DFT results

1. ZrTi5N6 (space group C2/m), (100) facet, 6.4 Å film: r2SCAN+rVV10 DOS within ~0.2 eV of E_F 0.363 states/eV per atom
2. Al2Cu (space group C2/m), (100) facet, 13.4 Å film: PBEsol+D3 DOS within ~0.2 eV of E_F 0.361 states/eV per atom
3. CrB-type niobium monoboride, (001) facet, 9.5 Å film: DFT (PBE) DOS within ~0.2 eV of E_F 0.306 states/eV per atom
4. Co2NiSi6 (space group P-3m1), (11-20) surface, 3.8 Å film: DFT (PBEsol) DOS within ~0.2 eV of E_F 0.517 states/eV per atom
5. B19 TiPd, (110) facet, 9.6 Å film: optB86b-vdW DOS within ~0.2 eV of E_F 1.235 states/eV per atom
6. epsilon-elemental iron, (0001) facet, 5.8 Å film: DFT-LDA (remark: doubtful) DOS within ~0.2 eV of E_F 1.218 states/eV per atom
7. LaY (space group P-6m2), (11-20) surface, 8.9 Å film: DFT-LDA DOS within ~0.2 eV of E_F 1.766 states/eV per atom
8. rock-salt zirconium(IV) carbide (space group Fm-3m): optB86b-vdW DOS within ~0.2 eV of E_F 0.154 states/eV per atom, average v_F 5.606 10⁵ m/s
9. VReSi4 (space group C2/m), (100) surface, 7.7 Å film: DFT (PBEsol) DOS within ~0.2 eV of E_F 0.693 states/eV per atom
10. Ru2Cu3Al5 (space group C2/m), (100) facet, 6.1 Å film: r2SCAN meta-GGA DOS within ~0.2 eV of E_F 0.449 states/eV per atom
11. WZrSi2 (space group Pmc2_1), (010) facet, 5.0 Å film: optB88-vdW DOS within ~0.2 eV of E_F 0.318 states/eV per atom
12. IrPd3 (space group P2_1/m), (010) facet, 3.9 Å film: PW91 DOS within ~0.2 eV of E_F 1.560 states/eV per atom
13. fcc gold, (111) facet, 9.4 Å film: DFT (PBE) DOS within ~0.2 eV of E_F 0.312 states/eV per atom
14. antimony arsenide (SbAs) (space group R3m), (11-20) facet, 4.0 Å film: AM05 DOS within ~0.2 eV of E_F 0.243 states/eV per atom
15. TaVC (space group P3m1), (11-20) facet, 4.5 Å film: DFT (PBEsol) DOS within ~0.2 eV of E_F 0.913 states/eV per atom
16. Cu2Al3 (space group P-3m1), (0001) facet, 5.0 Å film: DFT-LDA (remark: doubtful) DOS within ~0.2 eV of E_F 0.423 states/eV per atom